With PBEsol on r²SCAN geometries, we obtain for the recoil ejection of F from the surface of slab of Si(100)-(2×1) with each dimer atom capped by one H and 3.4 caps per nm² subsequently exchanged for F (outermost F atom with 1 F-Si bond to the surface, recoil along the outward surface normal, 1.18 nm² cell, 0 K) (remark: the same calculation in r2SCAN missed its lab check on differences between elements' cohesive energies) a frozen-atom removal energy (to take neutral F far away with every atom frozen) of 6.17 eV.